Relaxed structures from a DFT study of these cases:
- the reaction Pb* + F* + HNMe2(g) → Pb(NMe2)* + HF(g) at a top Pb atom (originally bonded to 7 F) on β-PbF2(111)
- the reaction Pb(NMe2)* + F* → Pb vacancy + PbF(NMe2)(g) at a top Pb atom (originally bonded to 7 F) on β-PbF2(111)
- the reaction Pb* + 2 F* → Pb vacancy + PbF2(g) at a top Pb atom (originally bonded to 7 F) on β-PbF2(111)
- the reaction Pb* + 2 F* + HNMe2(g) → Pb vacancy + PbF(NMe2)(g) + HF(g) at a top Pb atom (originally bonded to 7 F) on β-PbF2(111)
- the etch reaction PbF2(s) + HNMe2(g) → PbF(NMe2)(g) + HF(g) of bulk PbF2 (Fm-3m)
- the reaction Pb* + F* + Ga(NMe2)3(g) → Pb(NMe2)* + GaF(NMe2)2(g) at a top Pb atom (originally bonded to 7 F) on β-PbF2(111)
- the reaction Pb* + 2 F* + Ga(NMe2)3(g) → Pb vacancy + PbF(NMe2)(g) + GaF(NMe2)2(g) at a top Pb atom (originally bonded to 7 F) on β-PbF2(111)
- a top Pb atom (originally bonded to 7 F) carrying 1 NMe2 (the surface has 1 F fewer) on β-PbF2(111)

They can include metastable forms and reference structures, such as a clean host or a free molecule. Learned potentials proposed many of the starting structures, and made any amorphous part.

A slab (C2F53H6NPb27), relaxed in r2SCAN+rVV10 with the first 18 atoms held:
89
Lattice="12.4969 0 0 6.2484 10.8226 0 0 0 27.5" pbc="T T F"
F 4.166 0.001 6.001
F 8.331 0.001 6
F 12.496 0.004 6
F 2.083 3.609 6.001
F 6.249 3.609 6
F 10.413 3.61 6.001
F 4.167 7.217 6
F 8.331 7.219 6
F 12.497 7.216 6.001
Pb 4.162 2.405 6.655
Pb 8.329 2.406 6.654
Pb 12.493 2.402 6.655
Pb 6.244 6.012 6.654
Pb 10.411 6.012 6.655
Pb 14.575 6.012 6.655
Pb 8.329 9.618 6.656
Pb 12.495 9.621 6.655
Pb 16.66 9.619 6.654
F 8.339 4.807 7.549
F 14.585 8.416 7.547
F 2.08 1.206 7.552
F 6.252 1.205 7.554
F 10.411 1.216 7.553
F 4.167 4.819 7.559
F 12.486 4.809 7.553
F 6.242 8.415 7.558
F 10.413 8.415 7.553
F 4.161 2.364 9.097
F 8.321 2.404 9.107
F 12.512 2.396 9.111
F 6.291 5.987 9.109
F 10.411 6.022 9.107
F 14.53 5.984 9.109
F 8.365 9.643 9.097
F 12.481 9.631 9.092
F 16.661 9.676 9.108
Pb 2.082 1.201 10.022
Pb 6.249 1.202 10.008
Pb 10.407 1.206 10.026
Pb 4.165 4.826 10.016
Pb 8.329 4.811 10.023
Pb 12.491 4.814 10.026
Pb 6.233 8.409 10.017
Pb 10.416 8.417 10.005
Pb 14.583 8.417 10.008
F 4.172 7.211 10.502
F 8.343 0.049 10.935
F 6.264 3.587 10.935
F 8.36 7.211 10.932
F 12.462 7.18 10.934
F 12.482 0.001 10.962
F 10.4 3.616 10.981
F 14.572 3.616 10.963
F 10.422 10.819 10.964
F 2.063 1.213 12.522
F 10.417 1.187 12.531
F 6.238 1.29 12.531
F 4.22 4.835 12.515
F 8.286 4.833 12.516
F 12.515 4.814 12.531
F 6.261 8.363 12.515
F 10.334 8.379 12.53
F 14.331 8.563 12.45
Pb 4.139 0.019 13.404
Pb 12.464 0.003 13.391
Pb 6.25 3.539 13.375
Pb 10.4 3.614 13.4
Pb 14.553 3.626 13.389
Pb 12.515 7.239 13.407
Pb 16.649 7.214 13.433
Pb 8.399 7.252 13.371
Pb 14.569 10.798 13.408
F 4.189 2.399 14.035
F 8.307 2.432 14.046
F 12.498 2.404 14.026
F 10.383 6.02 14.043
F 8.348 9.596 14.042
F 14.559 6.044 14.117
F 16.625 9.631 14.119
F 12.436 9.654 14.101
N 5.538 6.395 15.052
H 4.384 4.65 15.3
H 6.499 8.254 15.309
C 5.042 5.311 15.872
C 6.244 7.353 15.876
H 5.86 4.687 16.282
H 7.187 6.941 16.281
H 4.464 5.663 16.743
H 5.656 7.681 16.75

A slab (C2F53H6NPb27), relaxed in r2SCAN+rVV10 with the first 18 atoms held:
89
Lattice="12.4969 0 0 6.2484 10.8226 0 0 0 27.5" pbc="T T F"
F 4.166 0.001 6.001
F 8.331 0.001 6
F 12.496 0.004 6
F 2.083 3.609 6.001
F 6.249 3.609 6
F 10.413 3.61 6.001
F 4.167 7.217 6
F 8.331 7.219 6
F 12.497 7.216 6.001
Pb 4.162 2.405 6.655
Pb 8.329 2.406 6.654
Pb 12.493 2.402 6.655
Pb 6.244 6.012 6.654
Pb 10.411 6.012 6.655
Pb 14.575 6.012 6.655
Pb 8.329 9.618 6.656
Pb 12.495 9.621 6.655
Pb 16.66 9.619 6.654
F 8.339 4.807 7.548
F 14.585 8.416 7.547
F 2.081 1.206 7.552
F 6.252 1.204 7.553
F 10.412 1.216 7.553
F 4.167 4.82 7.559
F 12.486 4.81 7.554
F 6.241 8.416 7.557
F 10.413 8.415 7.554
F 4.163 2.365 9.096
F 8.321 2.404 9.106
F 12.512 2.396 9.11
F 6.292 5.989 9.109
F 10.41 6.021 9.108
F 14.53 5.984 9.109
F 8.364 9.644 9.097
F 12.481 9.629 9.092
F 16.661 9.677 9.108
Pb 2.082 1.203 10.022
Pb 6.249 1.2 10.005
Pb 10.406 1.206 10.025
Pb 4.165 4.827 10.017
Pb 8.329 4.812 10.024
Pb 12.49 4.814 10.027
Pb 6.234 8.41 10.016
Pb 10.414 8.416 10.008
Pb 14.582 8.416 10.007
F 4.173 7.212 10.498
F 8.344 0.049 10.933
F 6.266 3.585 10.933
F 8.358 7.212 10.935
F 12.46 7.178 10.934
F 12.484 0.003 10.961
F 10.399 3.616 10.983
F 14.573 3.619 10.964
F 10.421 10.818 10.964
F 14.327 8.563 12.449
F 2.06 1.212 12.522
F 10.419 1.186 12.531
F 6.24 1.292 12.53
F 4.22 4.827 12.516
F 8.286 4.837 12.516
F 12.513 4.814 12.532
F 6.257 8.358 12.514
F 10.333 8.381 12.531
Pb 4.137 0.014 13.404
Pb 12.466 0.015 13.389
Pb 6.25 3.53 13.371
Pb 10.4 3.616 13.4
Pb 14.559 3.635 13.391
Pb 8.391 7.25 13.376
Pb 12.512 7.237 13.409
Pb 16.655 7.228 13.432
Pb 14.568 10.796 13.408
F 4.191 2.4 14.038
F 8.308 2.429 14.043
F 12.497 2.402 14.027
F 10.379 6.019 14.045
F 8.348 9.601 14.037
F 14.553 6.04 14.117
F 16.621 9.625 14.118
F 12.435 9.655 14.102
N 5.554 6.438 15.054
H 4.424 4.677 15.301
H 6.495 8.307 15.308
C 5.075 5.346 15.874
C 6.244 7.407 15.879
H 5.901 4.733 16.282
H 7.189 7.007 16.294
H 4.492 5.689 16.745
H 5.646 7.735 16.745

A slab (C2F53H6NPb27), relaxed in r2SCAN+rVV10 with the first 18 atoms held:
89
Lattice="12.4969 0 0 6.2484 10.8226 0 0 0 27.5" pbc="T T F"
F 4.166 0.001 6.001
F 8.331 0.001 6
F 12.496 0.004 6
F 2.083 3.609 6.001
F 6.249 3.609 6
F 10.413 3.61 6.001
F 4.167 7.217 6
F 8.331 7.219 6
F 12.497 7.216 6.001
Pb 4.162 2.405 6.655
Pb 8.329 2.406 6.654
Pb 12.493 2.402 6.655
Pb 6.244 6.012 6.654
Pb 10.411 6.012 6.655
Pb 14.575 6.012 6.655
Pb 8.329 9.618 6.656
Pb 12.495 9.621 6.655
Pb 16.66 9.619 6.654
F 4.158 4.807 7.549
F 10.408 8.416 7.547
F 2.085 1.216 7.554
F 6.244 1.204 7.553
F 10.416 1.205 7.552
F 8.33 4.819 7.557
F 12.508 4.809 7.554
F 6.254 8.415 7.559
F 14.58 8.415 7.553
F 4.173 2.404 9.107
F 8.33 2.365 9.095
F 12.478 2.396 9.11
F 6.202 5.989 9.108
F 10.46 5.983 9.109
F 14.58 6.022 9.107
F 12.511 9.629 9.092
F 16.625 9.644 9.096
F 8.329 9.676 9.109
Pb 2.086 1.205 10.027
Pb 6.244 1.201 10.005
Pb 10.411 1.203 10.022
Pb 4.164 4.811 10.023
Pb 8.329 4.827 10.018
Pb 12.5 4.813 10.027
Pb 6.259 8.409 10.017
Pb 10.409 8.416 10.008
Pb 14.576 8.417 10.008
F 8.32 7.212 10.5
F 4.15 0.047 10.934
F 6.227 3.586 10.934
F 12.529 7.179 10.933
F 16.635 7.211 10.936
F 0.008 0.003 10.961
F 2.094 3.615 10.982
F 10.419 3.618 10.961
F 14.568 10.819 10.964
F 2.076 1.184 12.531
F 10.433 1.207 12.523
F 6.252 1.293 12.53
F 4.204 4.836 12.518
F 8.281 4.823 12.515
F 12.478 4.813 12.532
F 6.239 8.355 12.518
F 14.659 8.382 12.53
F 10.662 8.562 12.45
Pb 0.021 0.019 13.391
Pb 8.357 0.014 13.405
Pb 6.243 3.531 13.372
Pb 2.093 3.617 13.4
Pb 10.428 3.641 13.392
Pb 8.33 7.233 13.433
Pb 12.476 7.237 13.408
Pb 16.598 7.247 13.376
Pb 10.421 10.796 13.409
F 4.187 2.431 14.045
F 8.301 2.4 14.041
F 12.493 2.4 14.028
F 14.611 6.019 14.046
F 16.643 9.602 14.04
F 10.443 6.036 14.116
F 8.368 9.621 14.122
F 12.553 9.656 14.102
N 6.936 6.436 15.051
H 8.078 4.682 15.293
H 5.988 8.3 15.313
C 7.424 5.345 15.868
C 6.243 7.398 15.88
H 6.604 4.726 16.277
H 5.3 6.994 16.295
H 8.007 5.69 16.739
H 6.841 7.726 16.748

A slab (C2F53H6NPb27), relaxed in r2SCAN+rVV10 with the first 18 atoms held:
89
Lattice="12.4969 0 0 6.2484 10.8226 0 0 0 27.5" pbc="T T F"
F 4.166 0.001 6.001
F 8.331 0.001 6
F 12.496 0.004 6
F 2.083 3.609 6.001
F 6.249 3.609 6
F 10.413 3.61 6.001
F 4.167 7.217 6
F 8.331 7.219 6
F 12.497 7.216 6.001
Pb 4.162 2.405 6.655
Pb 8.329 2.406 6.654
Pb 12.493 2.402 6.655
Pb 6.244 6.012 6.654
Pb 10.411 6.012 6.655
Pb 14.575 6.012 6.655
Pb 8.329 9.618 6.656
Pb 12.495 9.621 6.655
Pb 16.66 9.619 6.654
F 2.082 1.212 7.548
F 6.252 1.203 7.538
F 10.405 8.41 7.549
F 14.588 8.413 7.545
F 10.412 1.214 7.551
F 4.17 4.815 7.572
F 8.332 4.815 7.573
F 12.494 4.814 7.554
F 6.245 8.412 7.561
F 4.17 2.375 9.101
F 8.316 2.389 9.103
F 12.506 2.393 9.094
F 6.25 6.016 9.109
F 10.415 6.015 9.115
F 14.58 5.998 9.133
F 8.346 9.649 9.079
F 12.48 9.619 9.08
F 16.654 9.655 9.103
Pb 2.09 1.211 9.983
Pb 6.248 1.17 9.969
Pb 10.407 1.218 10.012
Pb 12.503 4.802 10.045
Pb 8.325 4.853 10.041
Pb 6.231 8.39 9.997
Pb 10.395 8.409 9.99
Pb 14.599 8.402 10.049
Pb 4.175 4.867 10.077
F 16.654 7.245 10.778
F 8.334 7.252 10.755
F 8.341 0.021 10.95
F 12.511 0.072 10.947
F 6.264 3.525 10.889
F 10.463 3.601 10.963
F 14.527 3.566 10.96
F 12.476 7.184 10.952
F 10.385 10.82 10.98
F 6.236 1.209 12.507
F 10.415 1.177 12.53
F 2.092 1.333 12.547
F 4.012 4.62 12.512
F 8.439 4.634 12.521
F 12.532 4.842 12.536
F 10.618 8.419 12.511
F 14.471 8.477 12.491
F 6.121 8.568 12.511
F 6.227 5.996 12.55
Pb 6.284 3.512 13.241
Pb 12.449 0.094 13.363
Pb 2.116 3.478 13.388
Pb 10.408 3.647 13.42
Pb 8.144 7.217 13.423
Pb 12.384 7.277 13.363
Pb 10.434 10.797 13.395
Pb 14.59 10.767 13.389
Pb 4.518 7.276 13.546
F 8.345 9.594 13.834
F 8.311 2.38 14.043
F 4.129 2.359 14.1
F 12.531 2.398 14.111
F 10.445 6.041 14.092
F 12.467 9.607 14.146
F 16.676 9.597 14.099
N 6.325 7.252 15.156
H 6.087 5.16 15.302
H 6.542 9.312 15.54
C 6.226 6.035 15.945
C 6.404 8.374 16.077
H 7.125 5.852 16.554
H 5.373 6.052 16.645
H 5.499 8.473 16.696
H 7.257 8.273 16.766

A molecule (C2FH6NPb), relaxed in r2SCAN+rVV10:
11
C2FH6NPb
Pb 2.351 -0.013 -0.638
F 1.726 -0.279 -2.589
N 0.344 0.018 0.061
C 0.017 0.185 1.456
C -0.817 -0.123 -0.787
H 0.923 0.289 2.06
H -0.548 -0.674 1.846
H -0.6 1.079 1.623
H -0.508 -0.245 -1.824
H -1.418 -0.995 -0.493
H -1.469 0.759 -0.714
